According to r2SCAN on HSE06 geometries, an Y atom occupying a Si lattice site (Y_Si) in α-quartz SiO2 (space group #154) (charge 0, spin 1/2, about C1 symmetry, nucleus: Si with 4 O at 1.60 to 1.67 Å, 1.67 Å from the atom with the most spin) (remark: the isotropic part lacks core polarization) has an A_iso(²⁹Si) of 39.4 MHz and an A_dip(²⁹Si) (A∥ = A_iso + 2A_dip) of -0.76 MHz.
At the r2SCAN+rVV10 level, hydroxylated α-Al2O3(0001) (15.3 bridging OH per nm²) with adsorbed W(CO)6 (coverage 0.73 × 10¹⁴ cm⁻², molecular state) shows an E_def,surf of 0.01 eV, a molecular deformation energy on adsorption of 0.01 eV, an adsorbate-surface interaction energy relative to the deformed fragments of -0.48 eV and a ΔE_c,nl on adsorption (nonlocal dispersion term) of -0.31 eV.
According to r2SCAN+rVV10, a single Li atom on freestanding graphene with a double vacancy (remark: not checked against measurements) has an out-of-plane migration barrier through the layer from the landing site of 1.38 eV.
According to rev-vdW-DF2, molybdenum incorporated at one Al lattice site 1.1 Å beneath the Al3Ti(110) surface (Al-terminated) (remark: this method missed its lab check on pure metals) has a Mo-for-Al substitution energy vs. solid molybdenum and aluminum of 0.62 eV and a solute segregation energy (zero at the corresponding site 4.0 Å deep, negative where this site is more stable) of -0.20 eV.
At the r2SCAN+rVV10//rev-vdW-DF2 level, the surface reaction CH4_ads → CH3_ads + H_ads on Ir(111) with 7.8 × 10¹⁴ cm⁻² of preadsorbed CH (slab cell with a surface area of 1.03 nm²) (remark: the same calculation in rev-vdW-DF2 missed its lab check on clean surfaces' barriers) shows a forward barrier E_a,fwd, referenced to the adsorbed reactant of 0.97 eV, a reverse E_a relative to isolated adsorbed products of 0.83 eV, an E_a,app (from the gas-phase reactant) of 0.78 eV and a ΔE_a,app (covered − clean), with gas-phase reference states of 0.46 eV.
At the r2SCAN level, H_i in a-Ga-Zn-O (Ga:Zn = 1:1) (-1 charge state, H–Zn bond lengths 1.64 Å and 1.64 Å, shortest H···O distance 2.59 Å) (remark: a learned potential made the glass; this method's wavenumbers just missed their lab check) shows a highest H vibrational frequency in the harmonic approximation of 1854 1/cm and a H Bader charge of -0.44 e.
At the r2SCAN ΔSCF on r2SCAN+rVV10 geometries level, a Si atom (bonded to 3 H and N; one of 2 alike) of intact adsorbed trisilylamine on a-InGaZnO4 (6.9 OH/nm²) (θ = 0.86 nm⁻²) (remark: not checked against measurements; one small patch, and a learned potential made the glass; the surface is metastable, as it has a lower form; at best metastable, as a reacted form is lower) shows a Si 2p3/2 CLS (reference: Si bonded to 3 H and N in SiH3(NSi2H6) gas) of -1.29 eV, an initial-state part of the Si 2p3/2 shift (relative to Si bonded to 3 H and N in gaseous SiH3(NSi2H6)) of -0.35 eV and a final-state (screening) part of the Si 2p3/2 shift (relative to Si bonded to 3 H and N in gaseous SiH3(NSi2H6)) of -0.94 eV.
According to transition-state theory on optB88-vdW//r2SCAN+rVV10, the reaction H2 → H* + H* on clean (100) surface of TiC (1.21 nm² surface unit cell, gas-phase pressure of 10 Pa) (remark: r2SCAN+rVV10 missed its lab check on barriers; the product can fall back, so it assumes a further step that takes 1 s) has a log10 of the net rate per site in s⁻¹ at 150 °C, ignoring competing reactions of -5.9, a log10 of the net rate per site in s⁻¹ at 250 °C, ignoring competing reactions of -4.3, a log10 of the net rate per site in s⁻¹ at 350 °C, ignoring competing reactions of -3.8 and a log10 of the net rate per site in s⁻¹ at 450 °C, ignoring competing reactions of -4.4.